{"compound": "HfO2(001) (monoclinic, hydroxylated, 7.6 bridging OH/nm²)", "system": "band of the Hf-O stretch of OH bonded to three Hf (one mode per cell) at the reacting site after the step O-H* + HfCl4 → O-HfCl3* + HCl, cell area 1.1 nm²", "method": "r2SCAN+rVV10", "remark": "the product may have lower forms; less sure, as it couples to atoms that were held", "relative weight of the specified vibration in the band [%]": 58}
{"compound": "fluorinated bixbyite In2O3(111), with 3.4 F per nm²", "system": "ligand transfer F* + BCl3 → Cl* + BFCl2, which hands Cl to a top In atom (originally bonded to 3 O and 3 F), 1.78 nm² cell", "method": "RPBE//r2SCAN+rVV10", "remark": "not checked against measurements", "ΔE of the deepest bound state found vs. the separated reactants [eV]": -1.23, "ΔE_rxn from the most strongly bound state found to the separated products [eV]": 0.51}
{"compound": "reaction Ru(CH2CHCHCH2)(PhEt)* + O* → Ru(PhEt)* + CH2CHCHCH2O* on Ru(0001) precovered with 5.0 O per nm²", "system": "1.59 nm² cell, PhEt: ethylbenzene", "method": "RPBE//rev-vdW-DF2", "remark": "a pose with a barely broken bond is lower; an adsorbed state may be short-lived; the barrier may be far too high, as the path may not begin at the reactant's lowest pose; only an estimate, as no saddle converged", "E_a relative to separately adsorbed reactants [eV]": 1.59}
{"compound": "monoclinic ZrO2", "system": "Cl–Sc defect pair (Cl_O–Sc_Zr), energetically preferred configuration in each charge state", "method": "HSE", "remark": "not checked against measurements", "relaxation volume of the defect with charge 0 [Å3]": 6.0, "strain derivative of the formation energy in charge state 0 under tensile biaxial strain in the (001) plane [meV/%]": -189, "dE_f/dε (uniaxial stress ∥ [100], tensile ε > 0, q = 0) [meV/%]": -25}
{"compound": "RhAl", "space_group": "Pm-3m", "system": "K migration by the vacancy mechanism, on Rh's site, paired with a vacancy of Rh", "method": "PBEsol on r2SCAN geometries", "remark": "not checked against measurements; an upper bound; activation energies built on it missed their lab check", "activation energy for migration in three dimensions [eV]": 3.29, "E_saddle,max (solute hops) − E_min (solute–vacancy pair) [eV]": 0.63}
{"compound": "gallium nitride (GaN)", "system": "Cd–In defect pair (Cd_Ga–In_Ga), charge 0, spin 1/2, about Cs symmetry, nucleus: In with 4 N at 2.10 to 2.11 Å, part of the defect, 5.15 Å from the atom with the most spin", "method": "HSE", "remark": "the isotropic part lacks core polarization", "principal ¹¹⁵In hyperfine coupling constant of smallest magnitude [MHz]": -63.4, "¹¹⁵In A-tensor principal component (middle in magnitude) [MHz]": -79.4, "principal ¹¹⁵In hyperfine coupling constant of largest magnitude [MHz]": -79.7}
{"compound": "reaction Co(tmeda)Cl2* → Co(CH3N(CH3)CH2CHN(CH3)CH3)Cl2* + H* on Si-terminated CoSi2(111) precovered with 6.1 Co per nm²", "system": "1.49 nm² cell, tmeda: tetramethylethylenediamine", "method": "harmonic transition-state theory on optB88-vdW//rev-vdW-DF2", "remark": "the same calculation in rev-vdW-DF2 missed its lab check on clean surfaces' barriers; the barrier may be too high, as the path starts above the reactants' lowest state; may be too fast, as any rise to the separated fragments isn't counted", "base-10 logarithm of the reactive sticking coefficient at 300 °C": 0.0}
{"compound": "[Cu(HO2)(H2O)5]2+ cation in aqueous media", "system": "octahedral, triplet, ligand bound by 1 OH, protonated at coordinated O; ligand, in any protonation state: peroxide", "method": "ωB97M-V/SMD//B3LYP-D4 with no outer waters", "remark": "a ligand is largely a radical, so the oxidation state is only formal", "E(HOMO) [eV]": -10.791, "ε_LUMO (orbital may be diffuse) [eV]": -1.262, "continuum-model energy of solvation [kJ/mol]": -959.0, "dipole moment (origin at the center of mass) [D]": 11.02}
{"compound": "amorphous Ga-Zn oxide (Ga:Zn = 1:1)", "system": "O atom (neighbours Ga at 1.84 Å (which has 4 O), Ga at 1.92 Å (4 O), Zn at 1.98 Å (3 O); 2.45 Å from the defect) at an O vacancy holding one H (charge +1; as H on metal; the missing O was bonded to 1 Ga and 3 Zn; nearest metals Zn at 1.9 Å, Zn at 1.9 Å, Ga at 2.0 Å, Zn at 2.4 Å and Zn at 3.7 Å)", "method": "r²SCAN", "remark": "such values missed their lab check; a learned potential made the glass", "oxygen-17 quadrupolar coupling C_Q [MHz]": 5.03, "quadrupolar asymmetry": 0.86}
{"compound": "indium gallium oxide (amorphous, 1 In per 1 Ga)", "system": "O atom (bonded to 4 In; 3.70 Å from the defect) at an O vacancy (charge +2; the missing O was bonded to 3 In and 1 Ga; nearest metals In at 2.4 Å, In at 2.4 Å, Ga at 2.5 Å, In at 2.6 Å and Ga at 3.1 Å)", "method": "HSE06 on r2SCAN geometries", "remark": "such values missed their lab check; a learned potential made the glass; includes a lasting rearrangement of the glass", "oxygen-17 quadrupolar coupling C_Q [MHz]": -1.04}
{"compound": "mono-Cl-terminated Si(111), one Cl per top-layer Si", "system": "etch step (*Si)3SiCl + Br2(g) → (*Si)2SiBrCl + *SiBr (Br2 breaking the Si-Si back bond), 1.15 nm² surface cell", "method": "rev-vdW-DF2//r2SCAN+rVV10", "remark": "not checked against measurements; an adsorbed atom ends beneath the surface", "product energy relative to the isolated reactants, at the most favourable site found [eV]": 2.35}
{"compound": "WSe2", "system": "recoiling Se atom, 2H polytype, bonded to 3 W, 150-atom cell at 0 K, at r2SCAN+rVV10's lattice, kicked about 3° off [0001], 47° from pointing at a bonded neighbour, on a line that passes 0.2 Å from the Se atom 3.3 Å ahead, one trajectory after a recoil of 42.8 eV", "method": "r2SCAN molecular dynamics", "displacement of the primary knock-on atom from its lattice site at 697.29 fs [Å]": 0.56, "displacement of the primary knock-on atom from its lattice site at 1044.54 fs [Å]": 0.23, "displacement of the primary knock-on atom from its lattice site at 1557.76 fs [Å]": 0.22}